DFT results

Calculations on a nearest-neighbor H_i–B_N pair in hexagonal BN (at the measured lattice, charge 0, spin 1/2, about Cs symmetry, nucleus: B with 1 H at 1.38 Å, 2 N at 1.43 Å and 1 B at 1.69 Å, 1.69 Å from the atom with the most spin) with HSE yield a C_Q(¹¹B) of 2.94 MHz, an EFG asymmetry parameter η of 0.76, a local spin population from Voronoi analysis of 0.227 electrons, an integrated s spin density inside the atomic PAW sphere of 0.029 electrons and a local p-channel spin population (PAW-sphere projection) of 0.132 electrons.